DFT results

Task: estimate the transition-state theory on optB88-vdW//r2SCAN+rVV10 result for the reaction Hf(NEtMe)4 → HfC12H32N4(H)* (in which the surface's O-H bond parts, with what it took from the surface in brackets; Hf(NEtMe)4 = tetrakis(ethylmethylamido)hafnium) at a full inhibitor layer of acetylacetone (enol) (bound by Hacac + OH* → C5H7O2* + H2O; 3.3 per nm²) on non-crystalline HfO2 with 6.7 surface OH groups per square nanometer (10 Pa gas pressure, 1.19 nm² cell) (remark: not checked against measurements; crowded by its periodic images; one patch of a glass that a learned potential made; with estimated vibrations).
Answer: log10 of the rate constant of the reaction from the adsorbed state in s⁻¹ (250 °C) -3.9

Task: estimate the transition-state theory on HSE06-D3(BJ)//r2SCAN+rVV10 result for the reaction O-H* + HfCpCl3 → O-HfCl3* + CpH (HfCpCl3 = trichloro(cyclopentadienyl)hafnium) at a full inhibitor layer of acetic acid (bound by AcOH + OH* → C2H3O2* + H2O; 3.4 per nm²) on non-crystalline SiO2 with 4.1 surface OH groups per square nanometer (10 Pa gas pressure, 1.45 nm² cell) (remark: not checked against measurements; one patch of a glass that a learned potential made; the slab has a lower form; with estimated vibrations).
Answer: log10 of the rate constant of the reaction from the adsorbed state in s⁻¹ (250 °C) -12.0

Task: estimate the transition-state theory on HSE06-D3(BJ)//r2SCAN+rVV10 result for the reaction [C5HF6O2]* + HfCl4 → Cl* + [C5HF6O2]HfCl3 at a full inhibitor layer of hexafluoroacetylacetone (enol) (bound by Hhfac + NH2* → C5HO2F6* + NH3; 1.7 per nm²) on amorphous Si3N4 with 4.3 NH2 and 4.3 NH per nm² (1.16 nm² cell, gas at 10 Pa) (remark: not checked against measurements; its edge-sharing tetrahedra may be unusually reactive; one patch of a glass that a learned potential made; the slab has a lower form; with estimated vibrations).
Answer: log10 of the rate constant of the reaction from the adsorbed state in s⁻¹ (250 °C) -5.1

Q: What does transition-state theory on optB88-vdW//r2SCAN+rVV10 give for the reaction Hf(MeCp)2Me(OMe) → Hf(MeCp)2(OMe)* + Me* (Hf(MeCp)2Me(OMe) = methoxo(methyl)bis(methylcyclopentadienyl)hafnium) at a full inhibitor layer of butanal (bound by butanal → C4H7O* + ½ H2; 3.8 per nm²) on clean ruthenium (0001) surface (10 Pa gas pressure, 1.57 nm² cell) (remark: not checked against measurements; with estimated vibrations)?
A: The log10 of the rate constant of the reaction from the adsorbed state in s⁻¹ (250 °C) is -4.5.

Q: What does transition-state theory on optB88-vdW//r2SCAN+rVV10 give for the reaction HfCpCl3 → Hf(C5H5)Cl2* + Cl* (HfCpCl3 = trichloro(cyclopentadienyl)hafnium) at a full inhibitor layer of bis(dimethylamino)dimethylsilane (bound by SiMe2(NMe2)2 → SiC4H12N* + C2H6N*; 1.3 per nm²) on bare W(110) (1.48 nm² cell, gas at 10 Pa) (remark: not checked against measurements; with estimated vibrations)?
A: The log10 of the rate constant of the reaction from the adsorbed state in s⁻¹ (250 °C) is -1.2.

Q: What does transition-state theory on HSE06-D3(BJ)//r2SCAN+rVV10 give for the reaction aniline → aniline* (which only swaps a proton with the surface) on non-crystalline TiO2 with 4.1 surface OH groups per square nanometer (10 Pa gas pressure, 1.46 nm² cell) (remark: r2SCAN+rVV10 missed its lab check on sticking probabilities; one patch of a glass that a learned potential made; the saddle may be that of another motion; the step only swaps a proton, and leaves the molecule whole; with estimated vibrations)?
A: The log10 of the rate constant of the reaction from the adsorbed state in s⁻¹ (250 °C) is 0.5.

Q: What does transition-state theory on rev-vdW-DF2//r2SCAN+rVV10 give for the reaction benzotriazole → C6H4N3* + H* (by N-H scission) on clean molybdenum (110) surface (10 Pa gas pressure, 1.12 nm² cell) (remark: this method missed its lab check on sticking probabilities; with estimated vibrations)?
A: The log10 of the rate constant of the reaction from the adsorbed state in s⁻¹ (250 °C) is 5.0.

Q: What does transition-state theory on optB88-vdW//r2SCAN+rVV10 give for the reaction O-H* + MoCl5 → O-MoCl4* + HCl at a full inhibitor layer of phenol (bound by phenol + OH* → C6H5O* + H2O; 3.6 per nm²), less one molecule per cell, on non-crystalline Al2O3 with 7.2 surface OH groups per square nanometer (10 Pa gas pressure, 1.11 nm² cell) (remark: not checked against measurements; one patch of a glass that a learned potential made; the slab has a lower form; with estimated vibrations)?
A: The log10 of the rate constant of the reaction from the adsorbed state in s⁻¹ (400 °C) is 6.0.

Q: What does transition-state theory on rev-vdW-DF2//r2SCAN+rVV10 give for the reaction [Cl]* + Ru(EtCp)2 → EtCp* + [Cl]Ru(EtCp) (Ru(EtCp)2 = bis(ethylcyclopentadienyl)ruthenium) at a full inhibitor layer of dichlorodimethylsilane (bound by SiMe2Cl2 → SiC2H6Cl* + Cl*; 1.7 per nm²), less one molecule per cell, on bare TiN(100) slab (10 Pa gas pressure, 1.78 nm² cell) (remark: not checked against measurements; with estimated vibrations)?
A: The log10 of the rate constant of the reaction from the adsorbed state in s⁻¹ (250 °C) is -7.3.

Task: estimate the transition-state theory on optB88-vdW//r2SCAN+rVV10 result for the reaction HfCp(NMe2)3 → C11H22HfN3* + H* (by C-H scission; HfCp(NMe2)3 = (cyclopentadienyl)tris(dimethylamido)hafnium) at a full inhibitor layer of benzenethiol (bound by PhSH → C6H5S* + ½ H2; 5.4 per nm²) on bare Cu(111) (1.48 nm² cell, gas at 10 Pa) (remark: not checked against measurements; a surface atom is drawn up, over an unknown barrier; from a constrained structure, not a true saddle; its electronic state is in doubt; with estimated vibrations).
Answer: log10 of the rate constant of the reaction from the adsorbed state in s⁻¹ (250 °C) -18.8

Task: estimate the transition-state theory on optB88-vdW//r2SCAN+rVV10 result for the reaction HfI4 → HfI3* + I* on amorphous Ta2O5 with 4.7 OH per nm² (1.27 nm² cell, gas at 10 Pa) (remark: r2SCAN+rVV10 missed its lab check on sticking probabilities; a lower path may exist; includes a surface proton's move; one patch of a glass that a learned potential made; the saddle covers only part of the step; the slab has a lower form; with estimated vibrations).
Answer: log10 of the rate constant of the reaction from the adsorbed state in s⁻¹ (250 °C) 3.0